Calculations on a ZnMg4Ca2(0001) slab (R-3m) (14.8 Å film) with LDA yield an E_vac − EF of 4.0 eV.
With r2SCAN, we obtain for a CrTiN(100) slab (P4/nmm) (7.3 Å film) (remark: doubtful) an E_vac − EF of 3.7 eV.
With HSEsol, we obtain for a CrCsTe2(11-20) slab (R-3m) (6.2 Å film) (remark: doubtful) an E_vac − EF of 3.5 eV.
Calculations on a (100) film of GaInPd2Ca (about 9 Å thick (on the ordered crystal's own axes)) with N12 yield an E_vac − EF of 3.5 eV.
Calculations on the (001) surface of Zr6Ru5Pd (Immm) (6.9 Å film) with r2SCAN yield an E_vac − EF of 4.2 eV.
Calculations on a (11-20) film of BaCu2Al (about 13 Å thick (on the ordered crystal's own axes)) with MGGAC yield an E_vac − EF of 3.1 eV.
With BEEF-vdW, we obtain for an Al5PdCo4(110) slab (P4/mmm) (6.0 Å film) an E_vac − EF of 5.0 eV.
Calculations on an IrZr3(100) slab (I-42m) (13.3 Å film) with HISS yield an E_vac − EF of 3.4 eV.
Calculations on a (110) film of Pd2AgGa (about 8 Å thick) with PBEsol yield an E_vac − EF of 4.7 eV.
Calculations on a Cu8Pt2Rh(100) slab (C2/m) (12.7 Å film) with r2SCAN+rVV10 yield an E_vac − EF of 5.1 eV.
With r2SCAN, we obtain for a CuAgSr(100) slab (I-4m2) (4.3 Å film) an E_vac − EF of 3.2 eV.
Calculations on an Ir3W(111) slab (Pm-3m) (4.5 Å film) with WC yield an E_vac − EF of 5.3 eV.